First-principles data

Ba3Y2F12 in P4/mbm was studied in r²SCAN, where its shear modulus equals 23 GPa and its elastic modulus equals 61 GPa.

Within r²SCAN+rVV10, Bi2Ge2S5 in P-3m1 is found to have a computed E_gap of 0.71 eV.

Sn5Sb5O17F3 in P1 was studied in HSE06+D3, where its E_form equals -1.65 eV/atom.

K2BaV2P4O16 in P-1, No. 2 (element: O) was studied in r²SCAN+U, where its surface oxygen vacancy formation energy equals 4.80 eV.

Ag5LiBr6 in P3m1, No. 156 was studied in a fit to the RPA's screening (on r²SCAN's bands), where its screening wavenumber equals 1.22 Å⁻¹.

CsSc12Hf8B4S18 in Pmm2 was studied in r²SCAN+rVV10, where its average volume per atom equals 18.4 Å^3/atom.

CrIn2Te4 in C2, No. 5 was studied in r²SCAN, where its density equals 5.42 g/cm³, its energy relative to competing phases equals 100 meV/atom and its cohesive energy equals 2.85 eV/atom.

Ti8CN2 in C2/m was studied in r²SCAN, where its E_form equals -0.92 eV/atom.

Within r²SCAN+rVV10, Sn6AlIn11Zn5MnSb24 in P1, No. 1 is found to have a highest magnetic moment on any atom of 4.25 μB.

Within HSE06, Nb2ZnPb3O9 in Cm, No. 8 is found to have a computed E_gap of 3.45 eV.

Within r²SCAN+rVV10, with faces that a learned potential relaxed and DFT didn't, Sn2SiS4 in P2_1/c, No. 14 is found to have an energy of formation of a 5 nm nanocrystal based on surface slabs optimised with an ML potential instead of DFT of -0.553 eV/atom.

TaSrO2N in Cmcm, No. 63 was studied in r²SCAN+rVV10, where its average volume per atom equals 13.8 Å^3/atom.

Within r²SCAN, averaged at 300 K, over all directions, CaSnF6 in R-3 is found to have an average effective mass of holes of 32.10 mₑ.

Within r²SCAN, the (02-21) surface of MgNi21In6N7 in R-3 (no spin) is found to have a surface energy γ of 1.62 J/m^2.

Within HSE06, BiMn3IO24Se7 in P1, No. 1 is found to have an E_form of -0.90 eV/atom.

RhLi4H5 in I4/m, No. 87 was studied in r²SCAN+rVV10, where its net magnetic moment μ equals 0.00 μB per atom.